Task: estimate the r2SCAN meta-GGA result for Tc3Ru [P63/mmc].
Answer: real part of the dielectric function at 633 nm 3.2 and ε″(633 nm) 35

Task: estimate the r2SCAN meta-GGA result for MnFePt6 [P4/mmm].
Answer: resistivity–mean free path product along the worst axis 10.6 ×10⁻¹⁶ Ω m² and spin polarization of the current 35 %

Task: estimate the r2SCAN+rVV10 result for RbPuTe2 [R-3m].
Answer: average Bader volume per Rb atom 30.0 Å^3, average Bader volume per Pu atom 23.7 Å^3 and average Bader volume per Te atom 50.3 Å^3

Q: What does r2SCAN meta-GGA give for Y3Rh4P4 [Immm]?
A: The absorptive part of the interband relative permittivity at 0.5 eV is 33, the absorptive part of the interband relative permittivity at 0.75 eV is 27, the absorptive part of the interband relative permittivity at 1 eV is 26, the absorptive part of the interband relative permittivity at 1.25 eV is 22, the absorptive part of the interband relative permittivity at 1.5 eV is 15 and the absorptive part of the interband relative permittivity at 2 eV is 17.